Calculated properties

According to DFT-LDA, cubic PdCuAuBi in F-43m (under 5 GPa) has a volume per atom of 17 Å³/atom.

At the WC level, tetragonal ordered CsCl0.5Br0.5 in P4/mmm shows an enthalpy of formation of -2.2 eV per atom.

According to DFT-LDA, trigonal In2GaNAs2 in P3m1 (under 4.5 GPa) has a density of electronic states g(E) within roughly 0.2 eV on either side of the Fermi level of 0.179 states/eV per atom.

At the LAK level, monoclinic MoTiCN in Pm (remark: doubtful: it includes the strain energy of another functional's geometry) shows an enthalpy of formation of -0.8 eV per atom.